Formula & Case & Method & Remark & Offset of the highest occupied level from that of the polar Pca2_1 film, aligned at the anions [eV] & ΔE$_{CBM}$ vs polar Pca21 film (anion alignment) [eV] \\
\hline
Ba-doped antipolar orthorhombic Pbca Hf$_{0.5}$Zr$_{0.5}$O$_{2}$ with 3.12% Ba on the cation sites and 1.56% charge-compensating O vacancies on the O sites & in-plane cell vectors of the polar phase's (001) plane scaled by -3% biaxial strain, own orientation of lowest energy, one special quasi-random Zr$_{16}$Hf$_{15}$BaO$_{63}$ cell & HSE06 on r2SCAN+rVV10 geometries & not checked against measurements & -0.23 & -0.16 \\
antipolar orthorhombic (Pbca) HfO$_{2}$ co-doped with 6.25 cat.% La and 6.25 cat.% Nb & in-plane cell vectors of the polar phase's (001) plane scaled by 0% biaxial strain, own orientation of lowest energy, one special quasi-random Hf$_{28}$La$_{2}$Nb$_{2}$O$_{64}$ cell & HSE06 on r2SCAN+rVV10 geometries & not checked against measurements & -0.02 & -0.07 \\